## transition-state structure for H diffusing into the Ru(0001) slab, 10.5 hydrogen adatoms per square nanometer (6 per cell), all left on the surface but the most weakly bound, which is between its best surface site and its best buried site no deeper than 2.15 Å
rev-vdW-DF2 results
remark: the saddle leads to a state with another adatom moved
vertical offset of H above the highest atoms of the clean substrate: -0.73 angstrom
d_min(H–Ru): 1.81 angstrom
distance d_H–H to the nearest neighbouring H of the overlayer: 2.74 angstrom
Bader charge on H: -0.17 e